DFT results

HISS+SOC gives the (11-20) surface of Ba2Zn2O2SeTe (P3m1) (8.4 Å film) a CBM depth below vacuum of 1.64 eV.
r²SCAN gives a (110)-oriented surface of MnGa2O4 (C2/m) (d_slab = 11.5 Å) (remark: not the ground state) a CBM depth below vacuum of 3.82 eV.
PBEsol gives a (100)-oriented surface of ordered In0.6Ga0.4P (I-4m2) (d_slab = 6.0 Å) a CBM depth below vacuum of 4.84 eV.
MS0 gives a free-standing 2D crystal of WSTe a CBM depth below vacuum of 3.73 eV.
r²SCAN gives a neutral Cl-site vacancy (V_Cl) in a sheet of CuC4N2H4Cl2 (26 atoms per supercell) (remark: doubtful) a CBM depth below vacuum of 3.75 eV.
v2-sregTM gives a sheet of BSe (Fmm2) (4 layers) a CBM depth below vacuum of 3.14 eV.
HSE06 predicts that a (11-20)-oriented surface of ordered GeS0.5Te0.5 (R3m) (d_slab = 6.0 Å) has a CBM depth below vacuum of 4.07 eV.
r²SCAN+D3(BJ) predicts that a free-standing 2D crystal of IrSnS4 (P2/m) (2-layer) has a CBM depth below vacuum of 5.32 eV.
mBEEF gives a free-standing 2D crystal of CoSeBr (C2/m) (4-layer) a CBM depth below vacuum of 4.76 eV.
HSE06 gives a (100)-oriented surface of Li2MnTeO6 (C2) (d_slab = 9.5 Å) a CBM depth below vacuum of 5.15 eV.
Experimentally, SrO (Fm-3m) has an electron affinity of 1 eV. PBEsol predicts that a (10-11)-oriented surface of SrO (P6_3/mmc) (d_slab = 6.0 Å) has a CBM depth below vacuum of 2.78 eV.
PBEsol gives a free-standing 2D crystal of Al2S3 a CBM depth below vacuum of 3.83 eV.
r²SCAN predicts that the (010) surface of HgZn2SSe2 (Imm2) (6.1 Å film) has a CBM depth below vacuum of 4.08 eV.
HSE06 gives a (110)-oriented surface of Pb3Sn2Se2Te3 (C2/m) (d_slab = 8.3 Å) a CBM depth below vacuum of 3.70 eV.
vdW-DF-cx gives a (100)-oriented surface of BaSrMgAs2 (Cmc2_1) (d_slab = 9.0 Å) a CBM depth below vacuum of 2.29 eV.
HISS predicts that a (11-20)-oriented surface of BaCeN2 (P6_3/mmc) (d_slab = 3.6 Å) has a CBM depth below vacuum of 0.95 eV.